{"compound": "tetragonal YZr₄Ru₅", "space_group": "No. 123", "system": "(110)-oriented surface, 9.2 Å thick film", "method": "vdW-DF2", "remark": "doubtful: it includes the strain energy of another functional's geometry", "surface energy [J/m2]": 1.80}
{"compound": "MoZnInF6", "space_group": "P312", "system": "neutral H interstitial, 27-atom cell", "method": "PBEsol+DMFT", "largest lasting moment of a d shell in the paramagnet [μB]": 2.874, "largest instantaneous moment of a d shell [μB]": 2.972}